Calculated properties

Within r2SCAN+rVV10, MgSc2Te4 (R-3m) is found to have a theoretical least direct gap of 1.76 eV.
Within hybrid DFT (HSE06), chabazite-type AlPO4 is found to have a theoretical least direct gap of 7.51 eV.
Within r2SCAN+U, K2MnV2O7 (P-42_1m) is found to have a theoretical least direct gap of 2.46 eV.
Within hybrid DFT (HSE06), C5H4 (P2_1/m) is found to have a theoretical least direct gap of 5.12 eV.
Within hybrid DFT (HSE06), NaCaSb (P4/nmm) is found to have a theoretical least direct gap of 1.65 eV.
BaPd2S4 (P2_1/m) was studied in hybrid DFT (HSE06), where its theoretical least direct gap equals 2.00 eV and its theoretical band gap with spin-orbit coupling equals 1.79 eV.
Within DFT (r2SCAN), AlGeBO5 (Pnnm) is found to have a theoretical least direct gap of 4.13 eV.
SrLaCrRuO6 (P21) was studied in hybrid DFT (HSE06), where its theoretical least direct gap equals 2.05 eV.
GeSiO4 (I-4) was studied in hybrid DFT (HSE06), where its theoretical least direct gap equals 6.87 eV.
Li4NbO5 (P-1) was studied in hybrid DFT (HSE06), where its theoretical least direct gap equals 1.88 eV.
La2Tc2O7 (Fd-3m) was studied in hybrid DFT (HSE06), where its theoretical least direct gap equals 2.92 eV.
Within hybrid DFT (HSE06), LaNdMn2As2Te2 (P2_1/m) (remark: 4f levels left out) is found to have a theoretical least direct gap of 0.74 eV and a theoretical band gap with spin-orbit coupling of 0.59 eV.
Li4Hg2O3 (P4/mmm) was studied in hybrid DFT (HSE06), where its theoretical least direct gap equals 1.68 eV.
Within DFT (r2SCAN), CsMgH3 (R-3m) is found to have a theoretical least direct gap of 3.81 eV.
Sr3CoNbN4 (P-1) was studied in DFT (r2SCAN), where its theoretical least direct gap equals 0.54 eV.
LiBaRuF6 (P21/c) was studied in hybrid DFT (HSE06), where its theoretical least direct gap equals 2.78 eV.